Calculated properties

Ti5AuSb3 in P63/mcm by DFT (r2SCAN) => E_form -0.6 eV per atom
La-Pt-Cu compound La4Pt2Cu5 in P2/m by DFT (r2SCAN) => E_form -0.4 eV per atom
MgVNi6 in P4/mmm by DFT (r2SCAN) => E_form -0.2 eV per atom
yttrium nickel plutonium oxide (YNiPuO6) in P-31c by r2SCAN+U => E_form -2.5 eV per atom
LiMnTeO6 in P312 by DFT (r2SCAN) => E_form -1.4 eV per atom
cesium rubidium protactinium oxide (CsRbPaO4) in I4mm by DFT (r2SCAN) => E_form -2.7 eV per atom
samarium erbium indium selenide (SmErIn2Se4) in P2/m by r2SCAN+rVV10 => E_form -1.5 eV per atom
ordered Rb0.5K0.5H in R-3m by DFT (r2SCAN) => E_form -0.3 eV per atom